Calculated properties

r2SCAN meta-GGA run on Li₂Pb₂CuB₄O₁₀ (space group C2/c, monoclinic) finished: energy of formation = -2.1 eV/atom